According to HSE06, a S-for-O substitution in baddeleyite (ZrO2) (charge +3, spin 1/2, on the O site with 3 Zr at a mean 2.09 Å, about C1 symmetry, nucleus: Zr with 7 O at 2.02 to 2.38 Å, 3.46 Å from the atom with the most spin) (remark: this charge is never the stable one) has a quadrupole coupling eQVzz/h of ⁹¹Zr of 35.7 MHz, a field-gradient asymmetry η of 0.77, a net spin on the atom (in its Voronoi cell) of 0.007 electrons, a net s spin on the atom (in its PAW sphere) of 0.001 electrons, a net p spin on the atom (in its PAW sphere) of 0.001 electrons and a net d spin on the atom (in its PAW sphere) of 0.004 electrons.